When BaF6K4 (R-3c) is calculated with r2SCAN shifted to the HSE06 gap, the lowest photon energy with direct absorption coefficient α_dir ≥ 1 μm⁻¹ is 7.87 eV, the theoretical offset of the absorption onset above the band gap is 0.42 eV, the lowest photon energy with direct absorption coefficient α_dir ≥ 10 μm⁻¹ is 8.74 eV, the α_dir(589 nm) is 0.00 per μm and the ideal solar cell efficiency for a 0.5 μm thick absorber with direct absorption only is 0.0 %. When UO2(H2AsO4)2·H2O (C2/c) is calculated with r2SCAN+rVV10 shifted to the HSE06 gap, the lowest photon energy with direct absorption coefficient α_dir ≥ 1 μm⁻¹ is 4.89 eV, the theoretical offset of the absorption onset above the band gap is 0.07 eV, the lowest photon energy with direct absorption coefficient α_dir ≥ 10 μm⁻¹ is 5.32 eV, the α_dir(589 nm) is 0.00 per μm and the ideal solar cell efficiency for a 0.5 μm thick absorber with direct absorption only is 0.0 %. When MgO2Zn (R-3m) is calculated with r2SCAN shifted to the HSE06 gap, the lowest photon energy with direct absorption coefficient α_dir ≥ 1 μm⁻¹ is 3.98 eV, the theoretical offset of the absorption onset above the band gap is 0.50 eV, the lowest photon energy with direct absorption coefficient α_dir ≥ 10 μm⁻¹ is 4.78 eV, the α_dir(589 nm) is 0.00 per μm and the ideal solar cell efficiency for a 0.5 μm thick absorber with direct absorption only is 0.0 %. When KDP (H2KO4P) (I-42d) is calculated with r2SCAN shifted to the HSE06 gap, the lowest photon energy with direct absorption coefficient α_dir ≥ 1 μm⁻¹ is 8.41 eV, the theoretical offset of the absorption onset above the band gap is 0.81 eV, the lowest photon energy with direct absorption coefficient α_dir ≥ 10 μm⁻¹ is 9.17 eV, the α_dir(589 nm) is 0.00 per μm and the ideal solar cell efficiency for a 0.5 μm thick absorber with direct absorption only is 0.0 %. When BiCd2Cl8Na (P2/m) is calculated with r2SCAN+rVV10 shifted to the HSE06 gap, the lowest photon energy with direct absorption coefficient α_dir ≥ 1 μm⁻¹ is 4.18 eV, the theoretical offset of the absorption onset above the band gap is 0.18 eV, the lowest photon energy with direct absorption coefficient α_dir ≥ 10 μm⁻¹ is 4.27 eV, the α_dir(589 nm) is 0.00 per μm and the ideal solar cell efficiency for a 0.5 μm thick absorber with direct absorption only is 0.0 %. When MgH4C4O6 (I222) is calculated with r2SCAN shifted to the HSE06 gap, the lowest photon energy with direct absorption coefficient α_dir ≥ 1 μm⁻¹ is 6.46 eV, the theoretical offset of the absorption onset above the band gap is 0.24 eV, the lowest photon energy with direct absorption coefficient α_dir ≥ 10 μm⁻¹ is 6.53 eV, the α_dir(589 nm) is 0.00 per μm and the ideal solar cell efficiency for a 0.5 μm thick absorber with direct absorption only is 0.0 %. We ran r2SCAN shifted to the HSE06 gap on BiO6Sr2Y (C2/m) and found that its lowest photon energy with direct absorption coefficient α_dir ≥ 1 μm⁻¹ is 4.28 eV, its theoretical offset of the absorption onset above the band gap is 0.56 eV, its lowest photon energy with direct absorption coefficient α_dir ≥ 10 μm⁻¹ is 4.49 eV, its α_dir(589 nm) is 0.00 per μm and its ideal solar cell efficiency for a 0.5 μm thick absorber with direct absorption only is 0.0 %. When BaO4PaRb (I4mm) is calculated with r2SCAN shifted to the HSE06 gap, the lowest photon energy with direct absorption coefficient α_dir ≥ 1 μm⁻¹ is 5.51 eV, the theoretical offset of the absorption onset above the band gap is 0.30 eV, the lowest photon energy with direct absorption coefficient α_dir ≥ 10 μm⁻¹ is 6.18 eV, the α_dir(589 nm) is 0.00 per μm and the ideal solar cell efficiency for a 0.5 μm thick absorber with direct absorption only is 0.0 %. When PbGe(PO4)2 (C2/c) is calculated with r2SCAN shifted to the HSE06 gap with spin–orbit coupling, the lowest photon energy with direct absorption coefficient α_dir ≥ 1 μm⁻¹ is 5.76 eV, the theoretical offset of the absorption onset above the band gap is 0.32 eV, the lowest photon energy with direct absorption coefficient α_dir ≥ 10 μm⁻¹ is 5.91 eV, the α_dir(589 nm) is 0.00 per μm and the ideal solar cell efficiency for a 0.5 μm thick absorber with direct absorption only is 0.0 %. We ran r2SCAN shifted to the HSE06 gap on scheelite-type EuO4V and found that its lowest photon energy with direct absorption coefficient α_dir ≥ 1 μm⁻¹ is 2.98 eV, its theoretical offset of the absorption onset above the band gap is 0.00 eV, its lowest photon energy with direct absorption coefficient α_dir ≥ 10 μm⁻¹ is 3.01 eV, its α_dir(589 nm) is 0.00 per μm and its ideal solar cell efficiency for a 0.5 μm thick absorber with direct absorption only is 4.8 %. When natisite-type Li2O5SiTi is calculated with r2SCAN shifted to the HSE06 gap, the lowest photon energy with direct absorption coefficient α_dir ≥ 1 μm⁻¹ is 5.76 eV, the theoretical offset of the absorption onset above the band gap is 0.51 eV, the lowest photon energy with direct absorption coefficient α_dir ≥ 10 μm⁻¹ is 6.08 eV, the α_dir(589 nm) is 0.00 per μm and the ideal solar cell efficiency for a 0.5 μm thick absorber with direct absorption only is 0.0 %. We ran r2SCAN shifted to the HSE06 gap on LiPdRhF6 (P-31c) and found that its lowest photon energy with direct absorption coefficient α_dir ≥ 1 μm⁻¹ is 3.40 eV, its theoretical offset of the absorption onset above the band gap is 0.01 eV, its lowest photon energy with direct absorption coefficient α_dir ≥ 10 μm⁻¹ is 3.41 eV, its α_dir(589 nm) is 0.00 per μm and its ideal solar cell efficiency for a 0.5 μm thick absorber with direct absorption only is 1.7 %. We ran r2SCAN shifted to the HSE06 gap on BeN3SrU (P21/m) and found that its lowest photon energy with direct absorption coefficient α_dir ≥ 1 μm⁻¹ is 2.78 eV, its theoretical offset of the absorption onset above the band gap is 0.09 eV, its lowest photon energy with direct absorption coefficient α_dir ≥ 10 μm⁻¹ is 4.19 eV, its α_dir(589 nm) is 0.00 per μm and its ideal solar cell efficiency for a 0.5 μm thick absorber with direct absorption only is 7.1 %. We ran r2SCAN shifted to the HSE06 gap on Cs3PaF8 (I4/mmm) and found that its lowest photon energy with direct absorption coefficient α_dir ≥ 1 μm⁻¹ is 6.79 eV, its theoretical offset of the absorption onset above the band gap is 0.03 eV, its lowest photon energy with direct absorption coefficient α_dir ≥ 10 μm⁻¹ is 6.97 eV, its α_dir(589 nm) is 0.00 per μm and its ideal solar cell efficiency for a 0.5 μm thick absorber with direct absorption only is 0.0 %. We ran r2SCAN shifted to the HSE06 gap on Ba2PuO2(PO4)2 (C2/m) and found that its lowest photon energy with direct absorption coefficient α_dir ≥ 1 μm⁻¹ is 3.29 eV, its theoretical offset of the absorption onset above the band gap is 0.20 eV, its lowest photon energy with direct absorption coefficient α_dir ≥ 10 μm⁻¹ is 3.61 eV, its α_dir(589 nm) is 0.00 per μm and its ideal solar cell efficiency for a 0.5 μm thick absorber with direct absorption only is 2.1 %. We ran r2SCAN+rVV10 shifted to the HSE06 gap on AtBr3Fr4 (Cmmm) and found that its lowest photon energy with direct absorption coefficient α_dir ≥ 1 μm⁻¹ is 4.34 eV, its theoretical offset of the absorption onset above the band gap is 0.17 eV, its lowest photon energy with direct absorption coefficient α_dir ≥ 10 μm⁻¹ is 5.31 eV, its α_dir(589 nm) is 0.00 per μm and its ideal solar cell efficiency for a 0.5 μm thick absorber with direct absorption only is 0.0 %. When NH4OCN (P4/nmm) is calculated with r2SCAN+rVV10 shifted to the HSE06 gap, the lowest photon energy with direct absorption coefficient α_dir ≥ 1 μm⁻¹ is 6.99 eV, the theoretical offset of the absorption onset above the band gap is 0.73 eV, the lowest photon energy with direct absorption coefficient α_dir ≥ 10 μm⁻¹ is 7.91 eV, the α_dir(589 nm) is 0.00 per μm and the ideal solar cell efficiency for a 0.5 μm thick absorber with direct absorption only is 0.0 %. We ran r2SCAN shifted to the HSE06 gap on LaInTeO6 (P312) and found that its lowest photon energy with direct absorption coefficient α_dir ≥ 1 μm⁻¹ is 5.23 eV, its theoretical offset of the absorption onset above the band gap is 0.55 eV, its lowest photon energy with direct absorption coefficient α_dir ≥ 10 μm⁻¹ is 5.77 eV, its α_dir(589 nm) is 0.00 per μm and its ideal solar cell efficiency for a 0.5 μm thick absorber with direct absorption only is 0.0 %. We ran r2SCAN shifted to the HSE06 gap with spin–orbit coupling on ClH2IO2Sr2 (P3m1) and found that its lowest photon energy with direct absorption coefficient α_dir ≥ 1 μm⁻¹ is 5.28 eV, its theoretical offset of the absorption onset above the band gap is 1.24 eV, its lowest photon energy with direct absorption coefficient α_dir ≥ 10 μm⁻¹ is 5.89 eV, its α_dir(589 nm) is 0.00 per μm and its ideal solar cell efficiency for a 0.5 μm thick absorber with direct absorption only is 0.0 %. When C8H9BrN2O (P21) is calculated with r2SCAN+rVV10 shifted to the HSE06 gap, the lowest photon energy with direct absorption coefficient α_dir ≥ 1 μm⁻¹ is 5.09 eV, the theoretical offset of the absorption onset above the band gap is 0.42 eV, the lowest photon energy with direct absorption coefficient α_dir ≥ 10 μm⁻¹ is 5.14 eV, the α_dir(589 nm) is 0.00 per μm and the ideal solar cell efficiency for a 0.5 μm thick absorber with direct absorption only is 0.0 %. When α-FeLiO4P is calculated with r2SCAN+U shifted to the HSE06 gap, the lowest photon energy with direct absorption coefficient α_dir ≥ 1 μm⁻¹ is 4.29 eV, the theoretical offset of the absorption onset above the band gap is 0.15 eV, the lowest photon energy with direct absorption coefficient α_dir ≥ 10 μm⁻¹ is 6.25 eV, the α_dir(589 nm) is 0.00 per μm and the ideal solar cell efficiency for a 0.5 μm thick absorber with direct absorption only is 0.0 %. When BClN2Sr2 (Pnma) is calculated with r2SCAN shifted to the HSE06 gap, the lowest photon energy with direct absorption coefficient α_dir ≥ 1 μm⁻¹ is 4.85 eV, the theoretical offset of the absorption onset above the band gap is 0.95 eV, the lowest photon energy with direct absorption coefficient α_dir ≥ 10 μm⁻¹ is 4.97 eV, the α_dir(589 nm) is 0.00 per μm and the ideal solar cell efficiency for a 0.5 μm thick absorber with direct absorption only is 0.0 %. We ran r2SCAN shifted to the HSE06 gap on LaAl3(BO3)4 (R32) and found that its lowest photon energy with direct absorption coefficient α_dir ≥ 1 μm⁻¹ is 7.44 eV, its theoretical offset of the absorption onset above the band gap is 0.34 eV, its lowest photon energy with direct absorption coefficient α_dir ≥ 10 μm⁻¹ is 8.02 eV, its α_dir(589 nm) is 0.00 per μm and its ideal solar cell efficiency for a 0.5 μm thick absorber with direct absorption only is 0.0 %. We ran r2SCAN+rVV10 shifted to the HSE06 gap on AsBr6CsPb (P312) and found that its lowest photon energy with direct absorption coefficient α_dir ≥ 1 μm⁻¹ is 3.72 eV, its theoretical offset of the absorption onset above the band gap is 0.12 eV, its lowest photon energy with direct absorption coefficient α_dir ≥ 10 μm⁻¹ is 3.88 eV, its α_dir(589 nm) is 0.00 per μm and its ideal solar cell efficiency for a 0.5 μm thick absorber with direct absorption only is 0.5 %.